Simulation summary

Task: estimate the r²SCAN result for GaN covered by amorphous AlSmO3 (remark: a learned potential made the glass).
Answer: insulator density 5.32 g/cm³ and insulator's optical permittivity 3.33

Q: What does r²SCAN give for GaN covered by amorphous Si0.7P0.3O2.15 (remark: a learned potential made the glass)?
A: The insulator density is 2.17 g/cm³ and the insulator's optical permittivity is 2.10.